{"formula": "Ti3FeCoZn", "sg": "I4/mmm", "xc": "PET-OMat-S (machine-learned potential)", "remark": "doubtful: the cell and its end members may not have kept one structure", "mixing enthalpy with respect to P4/mmm Ti₃Fe₂Zn and P4/mmm Ti₃Co₂Zn [meV per atom]": 1.516}